Computed values

1. KLiGeO3 (Cmcm): DFT (r2SCAN) formation energy -2.00 eV per atom
2. NiScAlO4 (Imma): r2SCAN+U bulk modulus 201 GPa